DFT results

r2SCAN predicts that Zn9In3Ga2 in Immm has a ⟨V_Bader⟩(Zn) of 16.4 Å^3, a ⟨V_Bader⟩(In) of 21.7 Å^3 and a ⟨V_Bader⟩(Ga) of 18.0 Å^3. r2SCAN gives NbNi₂Rh₆ in C2/m, monoclinic a formation energy of -0.18 eV/atom. r2SCAN gives Ca₅Ag₁₂Zn₂ in C2/m, monoclinic a Vzz at the Zn nucleus of 1.35 ×10²¹ V/m², an asymmetry parameter η of the Zn EFG tensor of 0.54, a magnitude of the Zn quadrupole coupling constant of 3.99 MHz and a highest NQR transition frequency for Zn of 1.14 MHz. HSE06 gives Ca₂Ni₉O₁₃ in C2/m, monoclinic a calculated bandgap Eg for a single spin orientation of 3.50 eV. r2SCAN + spin-orbit coupling predicts that Ca₂ZnO₃ in Cmc2₁, orthorhombic has a valence-band spin splitting of 1 meV and a spin splitting of the conduction band of 0.00 meV. r2SCAN gives Cr₂B₃ in Cmcm, orthorhombic a resistivity × MFP, worst axis of 28.0 ×10⁻¹⁶ Ω m². r2SCAN gives Nb₂CoPt₅ in Amm2, orthorhombic a ⟨V_Bader⟩(Nb) of 11.8 Å^3, a ⟨V_Bader⟩(Co) of 11.3 Å^3 and a ⟨V_Bader⟩(Pt) of 17.4 Å^3. r2SCAN predicts that Ca₃AlTi₂Si₃O₁₄F in P-1, triclinic has a shortest Si–O distance of 1.63 angstrom, a shortest Al–F distance of 1.84 angstrom, a shortest Ti–O distance of 1.85 angstrom, a shortest Ca–O distance of 2.25 angstrom and a shortest Ca–F distance of 2.29 angstrom.